| crystal | case | theory | d_min(C–Ru), adsorbate C to surface Ru [Å] | d_min(H–Ru), adsorbate H to surface Ru [Å] | d_max(Ru-C) within the adsorbate [Å] | max. C-C bond length (adsorbate) [Å] | intra-adsorbate C–H bond length [Å] |
|---|---|---|---|---|---|---|---|
| Ru(EtCp)(dmpd) adsorbed on Ru(0001) precovered with 0.6 (EtCp) per nm² | 1.59 nm² cell, dmpd: 2,4-dimethylpentadienyl | rev-vdW-DF2 | 2.33 | 1.92 | 2.29 | 1.53 | 1.15 |